Calculated properties

an O vacancy with added F near the Al2O3/GaN(0001) interface (2.7 Å from the Ga-face GaN (0001) interface (interface 1) into the amorphous Al2O3) was studied in HISS (remark: one site in one model; includes a wider rearrangement of the stack; a lower structure may be missing; not checked against measurements), where its binding energy with respect to free atomic fluorine (positive if favorable) for a Fermi level at the GaN valence band edge equals 2.08 eV and its F binding energy Eb (free-atom reference, positive if bound, EF at GaN midgap) equals 4.11 eV.
Within r2SCAN+rVV10, an O atom (in C11H19O2; bonded to C, and to Cu of the surface; one of 2 alike) of reacted 2,2,6,6-tetramethyl-3,5-heptanedione (enol) (split into C11H19O2 (on Cu) and H (on O)) on bare Cu2O(111) (coverage 0.81 per nm²) (remark: another termination may be more stable; the surface is metastable, as it has a lower form; includes a rearrangement of the slab; other products may be lower) is found to have a bonded O–C distance of 1.28 Å, an O(adsorbate)-Cu(surface) bond distance of 1.87 Å and a height above the topmost non-hydrogen atom of the adsorbate-free surface of 0.9 Å.
A surface N atom (bonded to H and 2 Si; 0.3 Å below the adsorbate-free surface's top heavy atom) beside reacted Pt(MeCp)Me3 (split into C9H15Pt (on N and Si) and H (on N)) on bare (0001) face of beta-Si3N4 (coverage = 0.67/nm2) was studied in HSE06 ΔSCF on r2SCAN+rVV10 geometries (remark: its lab check passed, but had no case like this; the surface is metastable, as it has a lower form; other products may be lower), where its BE(N 1s) relative to E_vac of the surface prior to adsorption (single-line experimental calibration) equals 403.55 eV and its ΔBE(N 1s) vs. the substrate peak equals 0.89 eV.
Cl_Se-substituted γ-InSe (R3m) at an Cl fraction of 2% on the Se site, 3.4×10²⁰ cm⁻³ (bulk layered crystal, ordered array of neutral dopants, site bonded to 3 In in the upper half of its layer (along z), undoped r2SCAN+rVV10 lattice, no SOC) was studied in LAK on r2SCAN+rVV10 geometries (remark: not checked against measurements), where its band velocity renormalization v/v_undoped at the Fermi surface (corrected for Brillouin-zone folding) equals 0.93, its spectral weight of the band crossing EF after unfolding equals 76 %, its Cl contribution to the band at the Fermi level equals 4.4 % and its contribution of the replaced host atom to the band at the Fermi surface before doping equals 0.7 %.
gaseous TaCl(OH) (name: chloro(hydroxo)tantalum) was studied in binary-encounter-Bethe (BEB) theory on G0W0 levels//ωB97X-D3(BJ) (remark: not checked against measurements; a ground state's spin is unsure), where its peak electron-impact TICS equals 11.6 Å² and its energy of the electron-impact ionisation cross-section maximum equals 66 eV.
Within RPBE on rescaled r2SCAN geometries, a free-standing 0.52 nm thick (010) film of PdSi (palladium monosilicide) in Pnma, No. 62 (3-layer slab) is found to have a DOS at EF of 0.376 states/(eV atom).
Within PBEsol ΔSCF on r2SCAN+rVV10 geometries, an F atom (bonded to C, and to Hf of the surface; F-C 1.48 Å, F-surface Hf 2.35 Å) of intact adsorbed hexafluorobutadiene on bare monoclinic HfO2(001) (coverage 0.95 per nm²) (remark: not checked against measurements; the surface is metastable, as it has a lower form; at best metastable, as a reacted form is lower; a bond of the surface opens) is found to have a F 1s core-level binding energy shift ΔEB referenced to F in the 1.31 Å F–C bond of the free C4F6 molecule of -2.38 eV.
an interstitial O atom close to the interface between Al2O3 and 4H-SiC(0001) (0.4 Å into the amorphous Al2O3 from interface 2, the C face, (000-1), of 4H-SiC against Al2O3, bonded to 1 C + 2 Si at charge +2, bonded to 1 Al + 1 C at charge -2) was studied in HSE06 (remark: one site in one model; includes a wider rearrangement of the stack; involves a charge that breaks a bond of the interface's own; not converged with the cell's size; this method missed its lab check), where its effective U for charge state 0 equals 2.02 eV and its effective U for charge state -1 equals -1.10 eV.
CC(O)CHC(C)O* → CCCHC(C)O* + O* on η2-CuAl(001) (Al/Cu-terminated, axis convention b < c < a) was studied in harmonic transition-state theory on optB88-vdW//rev-vdW-DF2 (remark: the same calculation in rev-vdW-DF2 missed its lab check on barriers; the surface itself rearranges), where its log10 k_fwd (s⁻¹) at 200 °C equals 5.5, its log10 k_fwd (s⁻¹) at 300 °C equals 6.9, its log10 k_fwd (s⁻¹) at 400 °C equals 7.9 and its log10(k_rev/s⁻¹) at 300 °C, per site at unit coverages equals -4.0.
nickel diffusion along the Σ5 (310)[001] symmetric tilt grain boundary in fcc rhodium was studied in PBEsol (remark: the same calculation in r2SCAN missed its lab check), where its E_segr vs the solute in its ground-state site in bulk Rh (<0 = bound) equals -0.22 eV.
Be on Ga's site next to Ca on Ga's site in β-Ga2O3 in C2/m (charge -1, spin 1/2, on the Ga site with 4 O at a mean 1.84 Å and the Ga site with 6 O at a mean 2.00 Å, about C1 symmetry, nucleus: Ga with 6 O at 1.92 to 2.08 Å, 4.0 Å from the atom with the most spin) was studied in PBEsol on HSE06 geometries (remark: the isotropic part lacks core polarization), where its A_iso(⁶⁹Ga) equals -17.2 MHz and its dipolar hyperfine coupling T(⁶⁹Ga) (A∥ = A_iso + 2T) equals 1.02 MHz.
Within LAK on r2SCAN geometries, an O atom (bonded to 1 In and 2 Ga; 2.56 Å from the defect) at interstitial H (charge -1; as a hydroxyl; nearest metals Zn at 2.5 Å, Zn at 2.6 Å, In at 2.8 Å, Ga at 3.0 Å and In at 3.2 Å) in amorphous In-Ga-Zn-O (In:Ga:Zn = 2:1:3) (remark: such values missed their lab check; a learned potential made the glass; it may ionize in a larger cell; metals trap two of the electrons, and in HSE06 such forms are almost never as stable as charge +1; includes a lasting rearrangement of the glass) is found to have a ¹⁷O quadrupole coupling C_Q (eQV_zz/h) of 4.67 MHz.
Within ωB97M-V/SMD//B3LYP-D4 with no outer waters, the aqueous-phase ligand exchange between [As(H3SiO4)(OH)2] and H4SiO4 yielding [As(H3SiO4)2(OH)] + H2O (ligand, in any protonation state: silicate) (remark: not checked against measurements, and ωB97M-V/SMD's mean absolute error on binding constants is 9.3 log units) is found to have a logarithmic equilibrium constant log K at 25 °C of -1.1 and a standard Gibbs energy of reaction (ΔrG°) at 25 °C of 6.1 kJ mol⁻¹.
A Zr atom (bonded to 6 O at 2.12 to 2.29 Å; 2.1 Å from the defect's centre; 1.4 Å into the orthorhombic Hf0.5Zr0.5O2 from the interface) at an O vacancy (charge -1; spin moment 1 μB; at the interface) in a stack of orthorhombic-phase (100) Hf0.5Zr0.5O2 on top of a-Al2O3 was studied in HSE06 (remark: one small model of the interface; the alloy is an ordered stand-in), where its IAO-derived net atomic charge q(Zr) in the ground state equals 1.18 e.
Within transition-state theory with Eckart tunneling on PBE0-D3(BJ)//ωB97X-D3(BJ), the gas-phase abstraction TiCpCl3 + GeH3 → TiCpCl2 + GeH3Cl (remark: not checked against measurements) is found to have a log₁₀ of the rate coefficient in cm³ molecule⁻¹ s⁻¹ at 100 °C in the high-pressure limit of -13.4, a log₁₀ of the rate coefficient in cm³ molecule⁻¹ s⁻¹ at 200 °C in the high-pressure limit of -13.6, a log₁₀ of the rate coefficient in cm³ molecule⁻¹ s⁻¹ at 300 °C in the high-pressure limit of -13.7 and a log₁₀ of the rate coefficient in cm³ molecule⁻¹ s⁻¹ at 400 °C in the high-pressure limit of -13.7.
the Si–N bond-breaking reaction of Si(NHSiH3)(NH2)2-NH2 (a cluster representing silicon nitride) with HF and H3PO4 in water (3 extra explicit H2O, [preassociated etchant] = 1 M, associative mechanism) was studied in LC-ωPBE-D3(BJ)/SMD//B3LYP-D4 (remark: this method missed its lab check), where its free energy of the pre-reaction complex with respect to the isolated reactants at 25 °C equals -26.9 kJ mol⁻¹, its Gibbs free energy of the first transition state (Si-O bond formation) relative to the separated reactants at 25 °C equals -5.8 kJ mol⁻¹, its Gibbs energy change from the separated reactants to the first intermediate (adduct) at 25 °C equals -88.8 kJ mol⁻¹, its ΔG(separated reactants → TS2) for Si–F bond formation with transfer of H at 25 °C equals -12.7 kJ mol⁻¹, its ΔG(IM2) relative to isolated reactants (adduct, T = 25 °C) equals -90.9 kJ mol⁻¹ and its G(INT3, adduct) − G(separated reactants) at 25 °C equals -118.4 kJ mol⁻¹.
Te on a lattice site in Si (silicon) (uncharged) was studied in r²SCAN (remark: rough, as its electronic state depends on the k-points), where its nearest-neighbor Te–Si distance equals 2.64 Å and its distance from Te to each of its 2nd to 4th closest Si neighbours equals 2.68 Å.
Within r2SCAN-D4//ωB97X-D3(BJ), the gas-phase dissociative ionization e⁻ + ScEt2(NH2) → ScEt2⁺ (rearranged) + NH2 + 2 e⁻ (remark: not checked against measurements) is found to have a thermodynamic threshold energy at 0 K of 9.49 eV.
Within HSE06 on r2SCAN geometries, an O atom (bonded to 3 Ga; 2.99 Å from the defect) at an O vacancy (charge +2; the missing O was bonded to 4 Ga; nearest metals Ga at 2.1 Å, Ga at 2.3 Å, Ga at 2.4 Å, Ga at 2.7 Å and Ga at 3.1 Å) in indium gallium oxide (amorphous, 1 In per 5 Ga) (remark: such values missed their lab check; a learned potential made the glass; includes a lasting rearrangement of the glass) is found to have a ¹⁷O quadrupole coupling C_Q (eQV_zz/h) of 7.26 MHz.
Within r²SCAN, a Ga atom (bonded to 5 O; 2.95 Å from the defect) at interstitial H (charge -1; as H on metal; nearest metals In at 2.0 Å, In at 2.0 Å, Ga at 3.0 Å, Ga at 3.2 Å and In at 3.5 Å) in amorphous In-Ga oxide (In:Ga = 2:1) (remark: not checked against measurements; a learned potential made the glass; usually not the lowest form at this charge; includes a lasting rearrangement of the glass; without the cell's charged background, about 0.2 eV higher per unit of positive charge; with the core hole its sign may differ) is found to have a Ga 1s binding energy shift without final-state effects, relative to the Ga average in the defect-free film of 0.07 eV and a Ga 1s binding energy shift in the initial-state approximation, relative to the same atom without the defect of 0.22 eV.
Sn on the Ni site at the (011) twin boundary in MnP-type NiSi (optimal segregation site, A = 0.66 nm² per solute atom) was studied in r²SCAN, where its nearest Ni neighbour distance from the Sn solute equals 2.60 Å, its nearest Si neighbour distance from the Sn solute equals 2.60 Å, its net Bader charge of the Sn solute equals 0.41 e and its volume of the Voronoi polyhedron around the Sn solute equals 15.0 Å³.
An S atom (in FS; bonded to F, and to 2 Ti of the surface) of reacted SF4 (split into FS (on Ti) and 3 × F (on Ti)) on clean (100)-oriented TiN surface (coverage = 0.86/nm2) was studied in RPBE ΔSCF on r2SCAN+rVV10 geometries (remark: not checked against measurements; other products may be lower), where its XPS chemical shift of S 2p3/2 vs. S bonded to 4 F in SF4(g) (adsorbate-free surface work function added) equals -11.70 eV.
The ligand transfer F* + BCl3 → Cl* + BFCl2, which hands Cl to a top Zn atom (originally bonded to 4 F and 1 O; already with 1 Cl in place of as many F) on fluorinated wurtzite ZnO(10-10), with 11.9 F per nm² (1.34 nm² cell) was studied in rev-vdW-DF2//r2SCAN+rVV10 (remark: r2SCAN+rVV10 missed its lab check on barriers; a barrierless path may exist; the saddle covers only part of the step; the surface is metastable, as it has a lower form), where its energy barrier from the start of the reaction path equals 0.11 eV, its energy of the transition state relative to the isolated reactants equals -0.25 eV and its energy barrier of the back reaction from the adsorbed products equals 1.01 eV.
Within rev-vdW-DF2, SiCl3N(CH3)2(ads) → N(CH3)2(ads) + SiCl3(ads) on mixed-terminated (Co/Si) CoSi2(110) (remark: this method missed its lab check; DFT didn't follow the whole path) is found to have an activation energy from the adsorbed reactant of 0.56 eV and a transition-state energy referenced to the vapour-phase reactant of -0.15 eV.